DFT results

At the mBEEF level, the (110) surface of ZrV2Ru3 intermetallic (No. 123) (8.4 Å thick) shows a calculated band-gap energy of 0.0 eV.
At the r2SCAN+D3(BJ) level, vanadium at the Nb position in niobium rhenium sulfide (NbReS4) (No. 2) (on 1 of 6 sublattice sites) shows an average distance from the impurity site to the 8 nearest atoms of 2.489 Å.
At the optB88-vdW level, a 2D form of ordered ReS0.5Se0.5Te (No. 2) (1L) shows an electron affinity χ of 4.0 eV.
According to r2SCAN+D3(BJ)-ATM, a neutral Y vacancy in YPdAs (P31m) (27-atom cell, from the pure elements) has an energy of formation of 4.0 eV.
According to DFT-HSE06, ordered Ca2Si0.5Ge0.5O4 (No. 65) has an E_mix (ref. Ca2SiO4 and Ca2GeO4, both I4/mmm) of 0.444 meV atom⁻¹.
According to HSE12s, the point defect Zn_Co (site 3 of 7) in FeCo7Ni2 intermetallic (No. 156) (with 14.3% zinc) (remark: doubtful: the run may have ended in a false, metastable or unconverged electronic or spin state) has a DOS near EF (about ±0.4 eV) of 0.380 states/eV per atom, a spin polarisation in the vicinity of the Fermi level of -45.70 %, a total spin moment per cell of 15.68 Bohr magnetons and a largest on-site spin moment of 3.145 Bohr magnetons.
At the optPBE-vdW level, the (010) ordered Mg0.5Cd0.25Zn0.25O surface (No. 8) (8.3 Å thick) shows an ionization potential (IP) of 5.8 eV.
According to DFT (LDA), As substituting for Sn in ilmenite-type ZnSnO3 (R-3) (1 in 8) (remark: doubtful: it includes the strain energy of another functional's geometry) has a substitution energy of 2.3 eV.
According to DFT-HSE06, the (311) surface of WRh3 (Pm-3m) (10.4 Å film) has a vacuum work function of 4.5 eV.
According to PET-OMAD-S (machine-learned potential), Ga7N4P3 (No. 160) has a heat of formation of -0.3 eV atom⁻¹.
According to DFT-HSE06, a 2D form of gold thallium bromide (AuTlBr4) (No. 12) (2-layer slab) has an electron affinity χ of 5.6 eV.
At the TM level, the point defect V_O^× (site 2 of 6) in scandium zirconium oxide (Sc3ZrO6) (No. 11) (cell size N_atoms = 40) shows a DOS near EF (about ±0.4 eV) of 0.117 states/eV per atom.
At the DFT-r2SCAN level, the (010) surface of CoPt2Ni3 intermetallic (No. 8) (5.3 Å thick) (remark: doubtful: the cells may differ in a second way, such as a distortion that only some of them made, so their differences needn't come from the stated change) shows a vacuum work function of 4.8 eV.
According to DFT-PBEsol, the (11-20) surface of Ru3PtAl4 (R-3m) (8.4 Å film) has a DOS near EF (about ±0.2 eV) of 0.685 states/eV per atom.
According to vdW-DF2, the (100) surface of BaIrPdIn2 intermetallic (No. 129) (9.3 Å thick) has a vacuum work function of 4.0 eV.
According to r2SCAN+rVV10, the (010) surface of yttrium scandium antimonide (YScSb2) (No. 59) (12.0 Å thick) has a vacuum work function of 4.2 eV.